Computed values

HSE06 hybrid DFT gives an O vacancy with added F near the Si₄O₅N₂/Si(001) interface (at a depth of 1.5 Å in amorphous Si₄O₅N₂ from interface 1) (remark: one site in one model; the passivant doesn't stay bonded at the defect; not checked against measurements) an energy gained by binding F, relative to interstitial F 4.7 Å into a-Si₄O₅N₂, for EF at the Si conduction-band edge of 0.34 eV.